Computed values

RPBE on r2SCAN geometries predicts that In on Ti's site in Ti2AlN in P63/mmc (remark: not checked against measurements) has a solution energy (against bulk In and bulk Ti) of 3.62 eV.
ωB97M-V//r2SCAN+rVV10 gives the reaction Zr(tfac)2* + F* + Htfac(g) → Zr(tfac)3* + HF(g) (tfac = trifluoroacetylacetonate) at a top Zr atom (originally bonded to 6 F) on beta-ZrF₄ (100) (in-plane supercell area: 1.54 nm2) (remark: not checked against measurements; a state may be metastable; crowded by its periodic images) a reaction energy of the ligand's uptake of -0.02 eV.
r2SCAN gives amorphous SiOₓ (x = 1.75) containing one interstitial Rh atom (q = -1, average of the lowest-energy sites of the cells) (remark: the glass is a bond-switching model) a net spin moment of 0.0 μB.
RPBE gives In at the Rh(111)/β-Si₃N₄(0001) coincidence interface (1 solute per 1.56 nm², 25:3 surface unit cell match, twist angle 30°, Si₃N₄ strain 2% and 2%) (remark: the same calculation in r2SCAN missed its lab check; an idealized interface, with no sites tried inside the Si3N4; the fracture surfaces are metastable) a Rice-Wang change in the work of separation per solute atom (negative if embrittling) (solute on the Rh fracture surface) of -0.57 eV.
HSE06 predicts that a Ta dopant on a Hf site paired with a Mg dopant on a Hf site (TaHf–MgHf) in polar orthorhombic HfO₂ in Pca2₁ (charge -2, spin 1/2, about C1 symmetry, nucleus: Mg with 6 O at 2.12 to 2.30 Å, part of the defect, 3.65 Å from the atom with the most spin) (remark: the electron may be partly the host's own; the isotropic part lacks core polarization) has a principal ²⁵Mg hyperfine value (smallest in size) of -0.13 MHz, a principal ²⁵Mg hyperfine value (middle in size) of -0.15 MHz and a principal ²⁵Mg hyperfine value (largest in size) of -0.40 MHz.
HSE06 ΔSCF on r2SCAN geometries gives the O atom (of those within 4 Å) whose 1s level changes most at an O vacancy (charge +2) in amorphous In-Ga oxide (In:Ga = 2:1) (remark: not checked against measurements; a learned potential made the glass; some sites aren't minima in HSE06; some sites include a lasting rearrangement of the glass) a scatter (1σ) of the core-level O 1s binding-energy shift (over 35 sites) of 0.44 eV.
r2SCAN gives a Ga atom (bonded to 5 O; 3.59 Å from the defect) at an O vacancy holding one H (charge -1; as H on metal; the missing O was bonded to 1 In and 2 Ga; nearest metals Ga at 1.8 Å, In at 2.1 Å, Ga at 2.4 Å, In at 3.0 Å and Ga at 3.6 Å) in indium gallium oxide (amorphous, 1 In per 2 Ga) (remark: not checked against measurements; a learned potential made the glass; it may ionize in a larger cell; metals trap two of the electrons, and in HSE06 such forms are almost never as stable as charge +1; without the cell's charged background, about 0.2 eV higher per unit of positive charge; with the core hole its sign may differ) an initial-state Ga 1s binding-energy shift (relative to its element's mean in the defect-free film) of 0.22 eV and an initial-state Ga 1s binding-energy shift (relative to the same atom without the defect) of -0.01 eV.
r2SCAN+rVV10 predicts that a shorted capacitor of polar (Pca21) HfO2 (001) between C-ended TiC(111) electrodes (8 cation planes thick, rock-salt TiC strained to fit the film, single domain, polarization counted from cubic fluorite, at the interface that the polarization points toward) (remark: not checked against measurements; an electrode reconstructed; an interface reacted; the film reconstructed here) has an areal density of contacts from the film's Hf to the electrode's Ti of 21.7 per nm², a shortest length of contacts from the film's Hf to the electrode's Ti of 3.14 Å and a mean length of contacts from the film's Hf to the electrode's Ti of 3.49 Å.
ωB97M-V/SMD//B3LYP-D4 gives the oxidation of the Si–Ge bond in the SiGe cluster model SiH₂(GeH₃)-GeH₃ by HO₂⁻ in water (no additional explicit water molecules, 1 M etchant, stepwise oxidation) (remark: this method missed its lab check; no saddle was found, so a constrained structure stands in for it; with so few waters the separated reactants lie too high, so the etchant seems too reactive) a Gibbs energy of the first transition state relative to the separated reactants (Si-O forms, 25 °C) of 27.9 kJ/mol.
r2SCAN predicts that an O atom (bonded to 4 Ga; 3.18 Å from the defect) at interstitial H (charge +1; as a hydroxyl; nearest metals Ga at 2.3 Å, Ga at 2.4 Å, Ga at 2.7 Å, Ga at 2.9 Å and Ga at 3.1 Å) in amorphous Ga-Zn oxide (Ga:Zn = 5:1) (remark: not checked against measurements; a learned potential made the glass; without the cell's charged background, about 0.2 eV higher per unit of positive charge; with the core hole its sign may differ) has an initial-state O 1s binding-energy shift (relative to its element's mean in the defect-free film) of 0.88 eV and an initial-state O 1s binding-energy shift (relative to the same atom without the defect) of -0.03 eV.
r2SCAN+rVV10 predicts that a polar tetragonal (P4mm) BaTiO₃(001) slab between the (001) faces of two short-circuited platinum electrodes (film of 17 cation layers with BaO ends, face-centred cubic Pt in-plane strained to the film, abrupt, one domain, complete Pb substitution of the top interface's outermost cations, polarization pointing away from the top interface, planes numbered from the interface that P points away from) (remark: not checked against measurements) has a mean cation Bader charge in cation plane 1 of 1.36 e, a mean cation Bader charge in cation plane 2 of 2.29 e, a mean cation Bader charge in cation plane 3 of 1.56 e, a mean cation Bader charge in cation plane 4 of 2.28 e, a mean cation Bader charge in cation plane 5 of 1.56 e and a mean cation Bader charge in cation plane 6 of 2.28 e.
PBEsol ΔSCF on r2SCAN+rVV10 geometries gives a Cl atom (bonded to 2 Zn of the surface) of reacted AlMe2Cl (split into C2H6Al (on F, O and Zn) and Cl (on Zn)) on fluorinated w-ZnO(10-10), 11.9 F nm⁻² (at a coverage of 0.75/nm²) (remark: its lab check passed, but had no case like this; the surface is metastable, as it has a lower form; other products may be lower) a core-level Cl 2p3/2 binding energy (from the vacuum level of the adsorbate-free surface, calibrated to one measured line) of 205.43 eV.
HSE06 gives an Ag dopant on a Si site (AgSi) in 4H-SiC in P6₃mc (4H polytype, charge -1, spin 1, on the hexagonal site of Si, about C3v symmetry, nucleus: C with 3 Si at 1.80 to 1.81 Å and 1 Ag at 2.13 Å, 3.53 Å from the atom with the most spin) a principal ¹³C hyperfine value (smallest in size) of -3.02 MHz, a principal ¹³C hyperfine value (middle in size) of -3.02 MHz, a principal ¹³C hyperfine value (largest in size) of -5.26 MHz and a core-polarization part of the isotropic ¹³C hyperfine coupling of -0.91 MHz.
r2SCAN gives a Si dangling bond (backed by two Si and one O) with added F near the interface of Al-doped HfO2/SiO2 on Si(001) (d = 0.6 Å into Si, interface 1: upper Si(001)/SiO₂) (remark: one site in one model; shallow levels aren't counted; a lower structure may be missing) a stable charge across the gap of Si of 0.00 e.
HSE06-D3(BJ)//r2SCAN+rVV10 predicts that the reaction Ge2H6(g) → GeH3* + GeH3* (dissociative adsorption; GeH3 goes to the Ge atom and GeH3 to the P atom) at the two atoms of one dimer (bare Ge and bare P) on otherwise hydrogen-terminated Ge(001) 2x1 surface (2.56 nm² simulation cell) (remark: not checked against measurements) has an adsorption energy before reaction (negative if bound) of -0.52 eV and a reaction energy (from the separated reactants to the product) of -0.84 eV.
PBEsol predicts that cubic Ni in Fm-3m (under uniaxial tension along [100], all other stress components relaxed) (remark: past the first instability in PBEsol) has a transverse strain (perpendicular to the load and to [010], at 45% tensile strain) of -7.0 %.
harmonic transition-state theory on r2SCAN+rVV10//rev-vdW-DF2 gives the reaction Rh(EtCp)(cod)* → Rh(cyclo[C(CHCH3)CHCHCHCH])(cod)* + H* on Rh(211) (cod: 1,5-cyclooctadiene) (remark: the same calculation in rev-vdW-DF2 missed its lab check on barriers; a bond is so stretched that an adsorbate may be little more than its pieces; an adsorbate's ring lies on the surface, and has nearly left its metal; the slab's lower magnetic state isn't used) a log10 of the backward rate constant in s⁻¹ (300 °C, per site at unit coverages) of -3.3.
HISS predicts that interstitial O near the interface of amorphous HfO2 on amorphous In2O3 (1.1 Å into the amorphous In2O3 from interface 2, bonded to 2 In + 1 O at charge +2, bonded to 1 Hf + 3 In at charge -2, Fermi level at the VBM of amorphous In2O3, against O2 molecules) (remark: one site in one model; includes a wider rearrangement of the stack; not converged with the cell's size; not checked against measurements) has a formation energy (charge -2) of 5.04 eV.
RPBE//r2SCAN+rVV10 gives the reaction Zn* + 2 F* + Hacac(g) → Zn vacancy + ZnF(acac)(g) + HF(g) at a top Zn atom (originally bonded to 5 F) on ZnF₂(101) surface (in-plane supercell area: 1.32 nm2) (remark: r2SCAN+rVV10 missed its lab check on which materials etch) an overall reaction energy per atom removed of 1.79 eV.
DD-r2SCAN predicts that a Mg dopant on a Si site paired with a Hf dopant on a Si site (MgSi–HfSi) in β-Si₃N₄ in P6₃/m (ground-state configuration in each charge state) (remark: not checked against measurements) has a lowest principal value of the elastic dipole (positive if it expands the crystal) (charge 0) of 17.7 eV, a middle principal value of the elastic dipole (positive if it expands the crystal) (charge 0) of 25.9 eV and a highest principal value of the elastic dipole (positive if it expands the crystal) (charge 0) of 45.5 eV.
HSE06 predicts that an N vacancy with added 2 F near the interface of pseudomorphic Al0.25Ga0.75N on GaN(0001) (1.0 Å into the Al0.25Ga0.75N from interface 1, the Ga face, (0001), of GaN against Al0.25Ga0.75N) (remark: one site in one model; not checked against measurements) has a passivation reaction energy (negative if exothermic) exchanging atoms with F2 molecules (Fermi level at mid-gap of GaN) of -6.41 eV and a passivation reaction energy (negative if exothermic) from 2 HF, releasing H2 (Fermi level at mid-gap of GaN) of -0.60 eV.
CCSD(T)//ωB97X-D3(BJ) gives gaseous WCp(NO) (name: (cyclopentadienyl)(nitrosyl)tungsten) (remark: not checked against measurements) an anion vertical detachment energy of 1.74 eV.
r2SCAN+rVV10 on rev-vdW-DF2 geometries predicts that an ordered monolayer of the thiol C18H38S (R-SH → RS* + H*, R = octadecyl, H* on a surface anion) on bare β-Ga2O3(010) (remark: not checked against measurements; the uncoated surface has a lower, rebuilt form; a small difference, which magnifies errors) has a reaction energy per added molecule (on going from 2.91 to 4.37 per nm², negative if favourable) of -2.6 eV.
r2SCAN with HSE06 band edges gives Cu on La's site in hexagonal La2O3 in P-3m1 (in the growth that favours it most, with chemical potentials relative to the elements of -0.62 eV for Cu and -7.53 eV for La) (remark: not converged with the cell's size; not checked against measurements) a formation energy with Fermi level at valence band top (charge +4) of -1.67 eV.